r²SCAN+rVV10 predicts that the Pd₂InO₄ (211) surface [I4₁/a] has a vacuum work function of 5.71 eV.
DFT (r2SCAN) predicts that the (11-2) surface of Pd3Au7 [C2/m] has a surface energy per unit area of 1.08 J/m^2.
DFT (r2SCAN) predicts that Zr₃RuO [Cmcm] has a formation energy of -1.43 eV atom⁻¹.
DFT (r2SCAN) predicts that HfSbTe [P4/nmm] has a formation energy of -0.52 eV atom⁻¹.
DFT (r2SCAN) predicts that the Hf₄GaN₂ (131) surface [Cmcm] has a surface energy per unit area of 1.97 J/m^2.
diffusion Monte Carlo on cohesion (with LDA's fixed nodes) gives C₆H₁₂PN₃ [R3m] an E_coh (DMC) of 4.24 eV atom⁻¹.
DFT (r2SCAN) gives Co2VSe3 [P63/mmc] a bulk modulus B0 of 85 GPa.
DFT (r2SCAN) predicts that ZrMnFe [Amm2] has a formation energy of -0.14 eV atom⁻¹.
hybrid DFT (HSE06) gives Ti₃Sn₇O₂₀ [Cmmm] a calculated Eg^dir of 3.75 eV, a volumetric mass density of 6.23 g/cm^3 and a decomposition energy (negative if stable) of 35 meV/atom.
PBEsol+DMFT at 600 K with a fixed double counting, paramagnetic gives MoMnP [Pnma] a calculated paramagnetic-phase band gap from dynamical mean-field theory of 0.0 eV, a m*/m_band (DMFT) of 2.00, a DMFT Sommerfeld coefficient Cel/T per formula unit of 20.2 mJ/(mol K²), a maximum root-mean-square z component of the instantaneous local moment in DMFT of 2.22 μB and a largest long-lived local moment along one axis in paramagnetic DMFT of 1.12 μB.
DFT (r2SCAN) gives the Ag₆NiF₁₂ (112̄0) surface [R3̄] a vacuum work function of 6.44 eV.
DFT (r2SCAN) predicts that MoP₄ [C2/c] has a volumetric mass density of 4.49 g/cm^3, an E_coh of 4.23 eV atom⁻¹ and a DOS(EF) of 0.06 per eV per atom.
the RPA on the spins' coupling (on r²SCAN+U's orbitals) gives Magnéli phase V₉O₁₇ (remark: too small to rank the orders) an energy of antiparallel relative to parallel spins in the random phase approximation of 1 meV per magnetic atom.
DFT (LDA) gives Ga₂GeSe [I4̄2d] (compare: mixture) a band gap calculated within the local density approximation of 0.39 eV.
DFT (r2SCAN) gives the (110) surface of VW3 [Fm-3m] a surface energy per unit area of 3.44 J/m^2.
DFT (r2SCAN) predicts that SrGd₂O₄ [Pnma] (remark: not an altermagnet) has a spin polarisation of the current along its most favourable direction of 0.00 %, a maximal altermagnetic spin-splitting energy of 0.00 eV and a mean altermagnetic band splitting of 0.000 eV.